DFT results

Calculations on ZrO$_{2}$:(Al,Ta) in the polar Pca2₁ phase, on 6.25% and 6.25% of cation sites respectively (zero stress, single Zr$_{28}$Al$_{2}$Ta$_{2}$O$_{64}$ SQS, homogeneous polarization switching via the tetragonal phase) with DFT-LDA (remark: the same calculation in r2SCAN+rVV10 missed its lab check; real films switch at far lower fields) yield a forward intrinsic coercive field (maximum-slope estimate from the switching path) of 7.3 MV/cm and an intrinsic coercive field from the maximum slope of the switching path, backward of 8.7 MV/cm.